TM run on CsIBr6 (#2), P1 before optimization finished: total energy with respect to the P-1 structure = 0.00 meV/atom
PET-OMat-S (machine-learned potential) run on BaIn (#139) finished: total energy with respect to the P-1 structure = -8.79 meV/atom